{"compound": "SiBCN glass (H atomic fraction 8%, model stoichiometry Si28B24N54C8H10)", "system": "reaction B-N + CH3OH → B-OCH3 + H-N of one molecule with one B-N bond, at one 1.44 Å bond picked as typical, with the attacked B bonded to 2 N and 1 C, and the leaving N to 2 B and 1 Si at angles of 117° and 121° to the bond, in the product", "method": "r2SCAN+rVV10", "remark": "the glass is a bond-switching model; the attacked bond doesn't fully break", "internuclear distance r between the attacked boron and the leaving nitrogen [angstrom]": 1.71, "interatomic distance from the attacked B center to the O of the reacting molecule [angstrom]": 1.44, "distance of the transferred hydrogen atom from the molecule's oxygen atom [angstrom]": 3.33, "N···H distance (leaving atom to transferred atom) [angstrom]": 1.04}